LAK ΔSCF on r²SCAN geometries run on amorphous InGaZnO4, In atom (with a share of the trapped electrons; neighbours O at 2.09, 2.19, 2.24, 2.42 and 2.45 Å; nearest metal Zn at 2.76 Å; 4.7 Å from the defect) at interstitial H (charge -1; as a hydroxyl; nearest metals Zn at 2.4 Å, Ga at 2.5 Å, Ga at 2.7 Å, Zn at 2.9 Å and Zn at 2.9 Å) (remark: not checked against measurements; a learned potential made the glass; it may ionize in a larger cell; metals trap two of the electrons, and in HSE06 such forms are almost never as stable as charge +1; without the cell's charged background, about 0.2 eV higher per unit of positive charge) finished: In 3d core-level shift (CLS) from the mean In binding energy in the pristine film = -0.79 eV